{"compound": "Fe1 Sb1 Se1", "space_group": "P2_1/c", "method": "HSE06", "calculated max. energy gap near EF [eV]": 1.272, "calculated energy of the lowest unoccupied state relative to the highest occupied state [eV]": 1.272}